DFT results

Calculations on YInN₂ [Pmn2₁] with PET-MAD-S 1.6 (machine-learned potential) yield an energy of formation of -0.89 eV per atom.
Calculations on CdSiN₂ [I4̄2d] (at 8 GPa) with HSE06 yield a theoretical smallest direct gap of 3.907 eV.